Computed values

## monoclinic CuSO4 (space group C2/c)
r2SCAN results
nearest-neighbour S–O distance: 1.48 angstrom
nearest-neighbour Cu–O distance: 1.93 angstrom

## Na2Cr2SbS6 (space group C2/m)
r2SCAN results
hole effective mass along the b axis: 0.78 m_0
hole mass along the a-axis: 1.4 m_0

## monoclinic PuSc3S6 (space group P2_1/m)
HSE06 results
computed smallest direct band-gap energy E_g,dir: 1.47 eV

## YSc6Zr3 (space group P21/m)
r2SCAN results
highest spin moment in any atom-centred sphere: 0.38 μ_B

## tetragonal Au2NbTa2 (space group I4/mmm)
r2SCAN results
computed band gap with SOC: 0.00 eV

## Zr6AuSn2 (space group P-62m)
r2SCAN results
N(E_F) including spin-orbit coupling: 0.74 per eV per atom

## Ru2TiSn (space group P4/mmm)
r2SCAN results
unscreened plasma frequency: 0.69 eV
RMS Fermi velocity: 3.57 ×10⁵ m/s
figure of merit ρ_0λ: 435 ×10⁻¹⁶ Ω m²
minimum plasma frequency: 0.56 eV
maximum Drude plasma frequency: 0.75 eV
product of resistivity and electron mean free path along the most favourable axis: 417 ×10⁻¹⁶ Ω m²

## orthorhombic CuKSe (space group Cmcm)
r2SCAN + spin-orbit coupling results
spin-orbit-induced spin splitting in the valence band: 0.00 meV
linear spin-splitting coefficient for holes: 0.00 eV Å
conduction-band spin splitting: 0.00 meV
conduction-band spin-splitting constant α: 0.00 eV Å